tetragonal SrTiO3(001) (TiO2 termination), clean at the outset, carrying 0.8 adsorbed HCl per nm², 1.21 nm² surface cell
functional: HSE06//r2SCAN+rVV10
E_VBM − E_vac for the upper half of the slab: -7.05 eV
CBM of the slab's upper half vs. vacuum: -3.94 eV

rearranged bare monoclinic ZrO2(001) after adsorption of 8.4 HBr/nm², 1.07 nm² surface cell
functional: HSE06//r2SCAN+rVV10
remark: a rebuilt layer, which a real surface needn't reach
E_VBM − E_vac for the upper half of the slab: -7.76 eV
CBM of the slab's upper half vs. vacuum: -3.81 eV